DFT results

With HLE17, we obtain for AlInSTe (No. 6) (under biaxial strain of -0.5% in the (001) plane) a computed min. direct gap of 1.675 eV.